DFT results

transition-state theory on r2SCAN+rVV10 gives trichloro(cyclopentadienyl)hafnium adsorbed on amorphous WO₃ with 4.1 OH/nm² (model of the native oxide on W) (1.46 nm² cell) (remark: not checked against measurements; one patch of a glass that a learned potential made) an Arrhenius activation energy Ea,des for desorption of the intact molecule, T = 250 °C of 1.12 eV, a log10(ν_des / s⁻¹) for desorption of the intact molecule at 250 °C of 18.2, a common logarithm of k_des in s⁻¹ for the molecularly adsorbed species leaving intact at 150 °C of 4.9, a common logarithm of k_des in s⁻¹ for the molecularly adsorbed species leaving intact at 250 °C of 7.4, a common logarithm of k_des in s⁻¹ for the molecularly adsorbed species leaving intact at 350 °C of 9.1 and a common logarithm of k_des in s⁻¹ for the molecularly adsorbed species leaving intact at 450 °C of 10.4.
transition-state theory on optB88-vdW//r2SCAN+rVV10 gives tetrakis(dimethylamido)hafnium adsorbed on a full inhibitor layer of 3-hexyne (bound by hexyne → C6H9* + ½ H2; 3.2 per nm²) on bare Ru(0001) surface (1.57 nm² cell) (remark: not checked against measurements; with estimated vibrations) an Arrhenius activation energy Ea,des for desorption of the intact molecule, T = 250 °C of 0.95 eV, a common logarithm of k_des in s⁻¹ for the molecularly adsorbed species leaving intact at 150 °C of 7.7, a common logarithm of k_des in s⁻¹ for the molecularly adsorbed species leaving intact at 250 °C of 9.9 and a common logarithm of k_des in s⁻¹ for the molecularly adsorbed species leaving intact at 350 °C of 11.4.
transition-state theory on r2SCAN+rVV10 predicts that phenylphosphonic acid adsorbed on a-SiO₂ (4.1 OH/nm²) (1.45 nm² cell) (remark: not checked against measurements; one patch of a glass that a learned potential made; the slab has a lower form) has an Arrhenius activation energy Ea,des for desorption of the intact molecule, T = 250 °C of 1.59 eV, a log10(ν_des / s⁻¹) for desorption of the intact molecule at 250 °C of 19.8, a common logarithm of k_des in s⁻¹ for the molecularly adsorbed species leaving intact at 150 °C of 0.8, a common logarithm of k_des in s⁻¹ for the molecularly adsorbed species leaving intact at 250 °C of 4.5, a common logarithm of k_des in s⁻¹ for the molecularly adsorbed species leaving intact at 350 °C of 6.9 and a common logarithm of k_des in s⁻¹ for the molecularly adsorbed species leaving intact at 450 °C of 8.7.
transition-state theory on optB88-vdW//r2SCAN+rVV10 predicts that bis(ethylcyclopentadienyl)ruthenium adsorbed on a full inhibitor layer of diethyl sulfide (bound by Et2S → C4H9S* + ½ H2; 2.7 per nm²), less one molecule per cell, on bare Cu(111) surface (1.48 nm² cell) (remark: not checked against measurements; with estimated vibrations) has an Arrhenius activation energy Ea,des for desorption of the intact molecule, T = 250 °C of 1.07 eV, a common logarithm of k_des in s⁻¹ for the molecularly adsorbed species leaving intact at 150 °C of 5.5, a common logarithm of k_des in s⁻¹ for the molecularly adsorbed species leaving intact at 250 °C of 8.0 and a common logarithm of k_des in s⁻¹ for the molecularly adsorbed species leaving intact at 350 °C of 9.6.
transition-state theory on optB88-vdW//r2SCAN+rVV10 gives MoF6 adsorbed on bare Mo(110) (1.12 nm² cell) (remark: not checked against measurements) an Arrhenius activation energy Ea,des for desorption of the intact molecule, T = 250 °C of 2.71 eV, a common logarithm of k_des in s⁻¹ for the molecularly adsorbed species leaving intact at 150 °C of -16.3, a common logarithm of k_des in s⁻¹ for the molecularly adsorbed species leaving intact at 250 °C of -10.0, a common logarithm of k_des in s⁻¹ for the molecularly adsorbed species leaving intact at 350 °C of -5.9 and a common logarithm of k_des in s⁻¹ for the molecularly adsorbed species leaving intact at 450 °C of -2.9.
transition-state theory on ωB97M-V//r2SCAN+rVV10 predicts that HfI4 adsorbed on amorphous TiO2 with 4.1 OH per nm² (1.46 nm² cell) (remark: not checked against measurements; one patch of a glass that a learned potential made) has an Arrhenius activation energy Ea,des for desorption of the intact molecule, T = 250 °C of 2.32 eV, a common logarithm of k_des in s⁻¹ for the molecularly adsorbed species leaving intact at 150 °C of -9.1, a common logarithm of k_des in s⁻¹ for the molecularly adsorbed species leaving intact at 250 °C of -3.8, a common logarithm of k_des in s⁻¹ for the molecularly adsorbed species leaving intact at 350 °C of -0.2 and a common logarithm of k_des in s⁻¹ for the molecularly adsorbed species leaving intact at 450 °C of 2.4.
transition-state theory on optB88-vdW//r2SCAN+rVV10 gives butyltrihydroxysilane adsorbed on clean TiN(100) (1.16 nm² cell) (remark: not checked against measurements) an Arrhenius activation energy Ea,des for desorption of the intact molecule, T = 250 °C of 1.81 eV, a common logarithm of k_des in s⁻¹ for the molecularly adsorbed species leaving intact at 150 °C of -0.1, a common logarithm of k_des in s⁻¹ for the molecularly adsorbed species leaving intact at 250 °C of 4.1, a common logarithm of k_des in s⁻¹ for the molecularly adsorbed species leaving intact at 350 °C of 6.9 and a common logarithm of k_des in s⁻¹ for the molecularly adsorbed species leaving intact at 450 °C of 8.8.
transition-state theory on rev-vdW-DF2//r2SCAN+rVV10 predicts that 1,2,4-triazole adsorbed on amorphous Si₃N₄ with 4.3 NH₂ and 4.3 NH per 100 Å² of surface (1.16 nm² cell) (remark: not checked against measurements; one patch of a glass that a learned potential made; the slab has a lower form) has an Arrhenius activation energy Ea,des for desorption of the intact molecule, T = 250 °C of 0.92 eV, a common logarithm of k_des in s⁻¹ for the molecularly adsorbed species leaving intact at 150 °C of 6.2, a common logarithm of k_des in s⁻¹ for the molecularly adsorbed species leaving intact at 250 °C of 8.3, a common logarithm of k_des in s⁻¹ for the molecularly adsorbed species leaving intact at 350 °C of 9.7 and a common logarithm of k_des in s⁻¹ for the molecularly adsorbed species leaving intact at 450 °C of 10.7.
transition-state theory on ωB97M-V//r2SCAN+rVV10 predicts that butylphosphonic acid adsorbed on a-Ta₂O₅ (4.7 OH/nm²) (1.27 nm² cell) (remark: not checked against measurements; one patch of a glass that a learned potential made; the slab has a lower form) has an Arrhenius activation energy Ea,des for desorption of the intact molecule, T = 250 °C of 2.19 eV, a common logarithm of k_des in s⁻¹ for the molecularly adsorbed species leaving intact at 150 °C of -5.1, a common logarithm of k_des in s⁻¹ for the molecularly adsorbed species leaving intact at 250 °C of -0.1, a common logarithm of k_des in s⁻¹ for the molecularly adsorbed species leaving intact at 350 °C of 3.3 and a common logarithm of k_des in s⁻¹ for the molecularly adsorbed species leaving intact at 450 °C of 5.7.
transition-state theory on ωB97M-V//r2SCAN+rVV10 gives AsH3 adsorbed on amorphous Si₂N₂O slab bearing NH₂ (1.7 nm⁻²), OH (3.4 nm⁻²) and NH (3.4 nm⁻²) (1.18 nm² cell) (remark: not checked against measurements; one patch of a glass that a learned potential made; the slab has a lower form) an Arrhenius activation energy Ea,des for desorption of the intact molecule, T = 250 °C of 0.23 eV, a common logarithm of k_des in s⁻¹ for the molecularly adsorbed species leaving intact at 150 °C of 11.8, a common logarithm of k_des in s⁻¹ for the molecularly adsorbed species leaving intact at 250 °C of 12.4, a common logarithm of k_des in s⁻¹ for the molecularly adsorbed species leaving intact at 350 °C of 12.7 and a common logarithm of k_des in s⁻¹ for the molecularly adsorbed species leaving intact at 450 °C of 13.0.
transition-state theory on r2SCAN+rVV10 gives HfCl4 adsorbed on a full inhibitor layer of bis(dimethylamino)dimethylsilane (bound by SiMe2(NMe2)2 + H* → SiC4H12N* + C2H7N; 1.9 per nm²), less one molecule per cell, on native-oxide model for ruthenium consisting of a disordered RuO₂ layer on Ru(0001) with 3.8 OH per square nanometre (1.57 nm² cell) (remark: not checked against measurements; one patch of a glass that a learned potential made; with estimated vibrations) an Arrhenius activation energy Ea,des for desorption of the intact molecule, T = 250 °C of 2.00 eV, a log10(ν_des / s⁻¹) for desorption of the intact molecule at 250 °C of 18.7, a common logarithm of k_des in s⁻¹ for the molecularly adsorbed species leaving intact at 150 °C of -5.1, a common logarithm of k_des in s⁻¹ for the molecularly adsorbed species leaving intact at 250 °C of -0.5 and a common logarithm of k_des in s⁻¹ for the molecularly adsorbed species leaving intact at 350 °C of 2.5.
transition-state theory on rev-vdW-DF2//r2SCAN+rVV10 gives MoOCl4 adsorbed on a full inhibitor layer of acetylacetone (enol) (bound by Hacac + OH* → C5H7O2* + H2O; 3.6 per nm²) on a-Al₂O₃ (7.2 OH/nm²) (1.11 nm² cell) (remark: not checked against measurements; one patch of a glass that a learned potential made; the adsorbed precursor is ionized, so this holds only at about one per cell; the slab has a lower form; with estimated vibrations) an Arrhenius activation energy Ea,des for desorption of the intact molecule, T = 400 °C of 0.64 eV, a common logarithm of k_des in s⁻¹ for the molecularly adsorbed species leaving intact at 250 °C of 10.4, a common logarithm of k_des in s⁻¹ for the molecularly adsorbed species leaving intact at 400 °C of 11.8 and a common logarithm of k_des in s⁻¹ for the molecularly adsorbed species leaving intact at 550 °C of 12.6.
transition-state theory on r2SCAN+rVV10 predicts that HfCl4 adsorbed on a full inhibitor layer of hexanethiol (bound by HexSH + OH* → C6H13S* + H2O; 4.2 per nm²) on amorphous HfO2 with 6.7 OH per nm² (1.19 nm² cell) (remark: not checked against measurements; one patch of a glass that a learned potential made; the adsorbed precursor has a lower state, perhaps behind a barrier; with estimated vibrations) has an Arrhenius activation energy Ea,des for desorption of the intact molecule, T = 250 °C of 0.74 eV, a log10(ν_des / s⁻¹) for desorption of the intact molecule at 250 °C of 18.2, a common logarithm of k_des in s⁻¹ for the molecularly adsorbed species leaving intact at 150 °C of 9.4, a common logarithm of k_des in s⁻¹ for the molecularly adsorbed species leaving intact at 250 °C of 11.1 and a common logarithm of k_des in s⁻¹ for the molecularly adsorbed species leaving intact at 350 °C of 12.2.
transition-state theory on r2SCAN+rVV10 predicts that HfCl4 adsorbed on a full inhibitor layer of aniline (bound by aniline + OH* → C6H6N* + H2O; 2.3 per nm²), less one molecule per cell, on hydroxylated m-ZrO₂(-111) with 4.5 bridging OH/nm² (1.33 nm² cell) (remark: not checked against measurements; with estimated vibrations) has an Arrhenius activation energy Ea,des for desorption of the intact molecule, T = 250 °C of 2.79 eV, a log10(ν_des / s⁻¹) for desorption of the intact molecule at 250 °C of 17.3, a common logarithm of k_des in s⁻¹ for the molecularly adsorbed species leaving intact at 150 °C of -16.0, a common logarithm of k_des in s⁻¹ for the molecularly adsorbed species leaving intact at 250 °C of -9.6 and a common logarithm of k_des in s⁻¹ for the molecularly adsorbed species leaving intact at 350 °C of -5.3.
transition-state theory on r2SCAN+rVV10 gives HfCl4 adsorbed on a full inhibitor layer of pyrrole (bound by pyrrole → C4H4N* + ½ H2; 4.7 per nm²) on bare W(110) surface (1.48 nm² cell) (remark: not checked against measurements; with estimated vibrations) an Arrhenius activation energy Ea,des for desorption of the intact molecule, T = 250 °C of 0.53 eV, a log10(ν_des / s⁻¹) for desorption of the intact molecule at 250 °C of 16.5, a common logarithm of k_des in s⁻¹ for the molecularly adsorbed species leaving intact at 150 °C of 10.1, a common logarithm of k_des in s⁻¹ for the molecularly adsorbed species leaving intact at 250 °C of 11.3 and a common logarithm of k_des in s⁻¹ for the molecularly adsorbed species leaving intact at 350 °C of 12.2.